[DFT-r2SCAN] polar Pca2₁ phase of Hf0.5Zr0.5O2 with 3.12 cat.% Mg and compensating vacancies on 1.56% of O sites, single-domain (001) epitaxial film at +1% in-plane biaxial strain, single Zr16Hf15MgO63 SQS, 1 ∥ long axis, 3 ∥ polarization defined relative to the fluorite phase (remark: not checked against measurements): piezoelectric tensor element e33 = -1.56 C m⁻², piezoelectric tensor element e31 = -2.39 C m⁻², piezoelectric tensor element e32 = -1.74 C m⁻², piezoelectric tensor element e15 = -0.43 C m⁻², piezoelectric tensor element e24 = 0.57 C m⁻²
[r²SCAN+rVV10] wurtzite GaN with La on 8.33% of the cation sites, (0001) film at -2% biaxial strain, one quasi-random Ga44La4N48 cell, single domain (remark: not checked against measurements): piezoelectric tensor element e33 = 0.66 C m⁻², piezoelectric tensor element e31 = -0.65 C m⁻², piezoelectric tensor element e15 = -0.51 C m⁻², e31,f piezoelectric coefficient of a substrate-clamped film = -0.86 C m⁻²
[r²SCAN+rVV10] Al0.83Sc0.17N (wurtzite), Gd content 16.7% of cation sites, cell and ions relaxed to zero stress, one Al32Sc8Gd8N48 SQS cell, single ferroelectric domain (remark: not checked against measurements): piezoelectric tensor element e33 = 2.07 C m⁻², piezoelectric tensor element e31 = -0.68 C m⁻², piezoelectric tensor element e15 = -0.36 C m⁻², e31,f piezoelectric coefficient of a substrate-clamped film = -1.78 C m⁻²
[DFT-PBEsol] wurtzite AlN with Mg on 8.33% of the cation sites and Hf on 8.33% of the cation sites, (0001) film at 0% biaxial strain, one quasi-random Al40Mg4Hf4N48 cell, single domain (remark: not checked against measurements): piezoelectric tensor element e33 = 2.00 C m⁻², piezoelectric tensor element e31 = -0.70 C m⁻², piezoelectric tensor element e15 = -0.33 C m⁻², e31,f piezoelectric coefficient of a substrate-clamped film = -1.52 C m⁻²